Computed values

As solute atom at the Σ9 (114) symmetric tilt grain boundary about the [11̄0] axis in body-centred cubic Mo, solute at the most compressed Mo site of the GB, 1 atom per 0.84 nm² | r2SCAN meta-GGA (remark: this method missed its lab check) | segregation energy from a substitutional site in bulk Mo (negative if bound) -1.60 eV